{"formula": "single Cu adatom at an A-type step on Cu(111) with Co in every other edge site", "xc": "GGA-PBEsol", "remark": "the added element's arrangement is assumed", "first-neighbour Cu distance at the step foot [Å]": 2.37, "Bader charge at the step's foot [e]": 0.00, "magnitude of the Hirshfeld-partitioned spin moment at the step foot [Bohr magnetons]": 0.01}